First-principles data

Compound & Symmetry & Case & Theory & Harmonic average of the effective mass of holes over crystal directions [m_e] \\
\hline
IrBiSe & P213 & -1.6% uniaxial strain along [111] & MS1 & 0.334 \\